First-principles data

ScPd7P2 (space group I4/mmm), neutral Pd vacancy (4-fold site), 30-atom cell
functional: DFT (PBEsol)
DOS near E_F (about ±0.4 eV): 0.374 states/eV per atom